DFT results

Within transition-state theory on rev-vdW-DF2//r2SCAN+rVV10 (no better than guessing on published processes), the initial uptake of isopropoxodimethylaluminium after the inhibitor aniline (100 Pa; a layer with a one-molecule gap in each cell wherever it stays) on bare W(110) versus amorphous SiO2 with 4.1 OH per nm² (precursor at 10 Pa) (remark: this method missed its lab check on sticking probabilities; first steps on ideal surfaces, not a film's selectivity; one patch of a glass that a learned potential made; the reference surface relaxed to a lower form; the slab has a lower form; this approach missed its lab check on selectivity; uptake on SiO2 may be too high; uptake on W(110) may be too high) is found to have a lg of the substrate-to-substrate uptake rate ratio, W(110) divided by SiO2, T = 150 °C of 0.0, a lg of the substrate-to-substrate uptake rate ratio, W(110) divided by SiO2, T = 250 °C of 0.0 and a lg of the substrate-to-substrate uptake rate ratio, W(110) divided by SiO2, T = 350 °C of 0.0.